Simulation summary

formula & system & theory & remark & Maxwellian electron-impact ionization rate coefficient at T$_{e}$ = 2 eV [m³/s] & Maxwellian electron-impact ionization rate coefficient at T$_{e}$ = 3 eV [m³/s] & Maxwellian electron-impact ionization rate coefficient at T$_{e}$ = 5 eV [m³/s] & Maxwellian electron-impact ionization rate coefficient at T$_{e}$ = 10 eV [m³/s] \\
\hline
gaseous Mo(CO)(NH3) & name: ammine(carbonyl)molybdenum & binary-encounter-Bethe (BEB) theory on Hartree-Fock orbitals with an ωB97M-V threshold & not checked against measurements; Hartree-Fock's electronic state may differ from DFT's & 1.9e-15 & 7.8e-15 & 3e-14 & 1.1e-13 \\
gaseous CF3CHO & name: trifluoroacetaldehyde & binary-encounter-Bethe (BEB) theory on Hartree-Fock orbitals with an ωB97M-V threshold & not checked against measurements & 3.3e-17 & 3.7e-16 & 3.5e-15 & 2.7e-14 \\
gaseous HNO & name: nitroxyl & binary-encounter-Bethe (BEB) theory on Hartree-Fock orbitals with an ωB97M-V threshold & not checked against measurements & 5.6e-17 & 4.6e-16 & 3.2e-15 & 1.8e-14 \\
gaseous RhH(OAc)2 & name: bis(acetato)hydridorhodium & binary-encounter-Bethe (BEB) theory on Hartree-Fock orbitals with an ωB97M-V threshold & not checked against measurements; Hartree-Fock's electronic state may differ from DFT's & 2.1e-16 & 2e-15 & 1.6e-14 & 1e-13 \\
gaseous WH6 & name: tungsten hexahydride & binary-encounter-Bethe (BEB) theory on Hartree-Fock orbitals with an ωB97M-V threshold & not checked against measurements; Hartree-Fock's electronic state may differ from DFT's & 2.1e-16 & 1.9e-15 & 1.3e-14 & 6.4e-14 \\
gaseous BEt2 & name: diethylboron & binary-encounter-Bethe (BEB) theory on Hartree-Fock orbitals with an ωB97M-V threshold & not checked against measurements & 6.4e-16 & 3.5e-15 & 1.9e-14 & 9.4e-14 \\
gaseous Ru(tBu-dad) & name: (1,4-di-tert-butyl-1,4-diazabutadiene)ruthenium & binary-encounter-Bethe (BEB) theory on Hartree-Fock orbitals with an ωB97M-V threshold & not checked against measurements; its ionization threshold is unsure; Hartree-Fock's electronic state may differ from DFT's; a ground state's spin is unsure & 2.7e-15 & 1.2e-14 & 5.8e-14 & 2.6e-13 \\
gaseous InCl(OH)2 & name: chlorodihydroxoindium & binary-encounter-Bethe (BEB) theory on Hartree-Fock orbitals with an ωB97M-V threshold & not checked against measurements & 1.1e-16 & 1.2e-15 & 9.6e-15 & 5.8e-14 \\